We ran HSE06@PBE on 4H-ZnS (space group P63mc) (+1% biaxial strain in the (0001) plane) and found that its computed energy band gap is 3.52 eV. In experiments on unstrained ZnS (4H, P63mc), the band gap is 3.85 eV.
We ran vdW-DF-C09 on pyrite-type ruthenium oxide and found that its bulk elastic modulus is 318 GPa. When it is measured, the bulk modulus is 399 GPa (cubic Pa-3).